Li2BeSiO4 in Pc by G0W0 with the Bethe-Salpeter equation (from r²SCAN) (remark: estimated for the indirect exciton, with the direct one at 8.99 eV) -> theoretical optical gap by G0W0 and the Bethe-Salpeter equation 8.70 eV